Computed values

With DFT (r2SCAN), we obtain for a manganese-for-cobalt substitution in tetragonal Co2Pd9Au (space group P4/mmm, #123) (on 1 of 8 sublattice sites) a density of electronic states g(E) within roughly 0.4 eV on either side of the Fermi level of 0.856 states/eV per atom, a spin polarisation in the vicinity of the Fermi level of -35.24 %, a total magnetization of the cell of 30.32 μ_B and a largest local spin magnetic moment μ_spin of 4.076 μ_B. With r2SCAN+SOC, we obtain for a ruthenium-for-palladium substitution in cubic PdAl2 (space group Fm-3m, #225) (on 1 of 16 sublattice sites) a density of electronic states g(E) within roughly 0.4 eV on either side of the Fermi level of 0.360 states/eV per atom. With DFT (PBEsol), we obtain for a manganese-for-silicon substitution (10-fold site) in orthorhombic Ta5Si3 (space group Fmmm, #69) (on 1 of 12 sublattice sites) a density of electronic states g(E) within roughly 0.4 eV on either side of the Fermi level of 0.410 states/eV per atom, a spin polarisation in the vicinity of the Fermi level of -4.42 %, a total magnetization of the cell of 2.889 μ_B and a largest local spin magnetic moment μ_spin of 2.316 μ_B. Calculations on a neutral missing ruthenium atom (site 1 of 4) in tetragonal Ru6CoCuAl8 (space group P4/mmm, #123) (32 atoms/cell) with hybrid DFT (HSE06) yield a density of electronic states g(E) within roughly 0.4 eV on either side of the Fermi level of 0.332 states/eV per atom. Calculations on a neutral missing oxygen atom (5-fold site) in cubic Mg6AlO8 (space group Fm-3m, #225) (60 atoms/cell) with r2SCAN+rVV10 yield a density of electronic states g(E) within roughly 0.4 eV on either side of the Fermi level of 0.465 states/eV per atom. With DFT (r2SCAN), we obtain for a zirconium-for-titanium substitution in orthorhombic TiCoAs (space group Pnma, #62) (on 1 of 8 sublattice sites) a density of electronic states g(E) within roughly 0.4 eV on either side of the Fermi level of 0.505 states/eV per atom. Calculations on a neutral interstitial nitrogen atom in tetragonal Ru3CoNiAl5 (space group P4mm, #99) (40 atoms/cell) with r2SCAN-L yield a density of electronic states g(E) within roughly 0.4 eV on either side of the Fermi level of 0.466 states/eV per atom. Calculations on tetragonal BaFeCoP2 (space group I-4m2, #119) with vdW-DF2 yield a density of electronic states g(E) within roughly 0.4 eV on either side of the Fermi level of 0.686 states/eV per atom.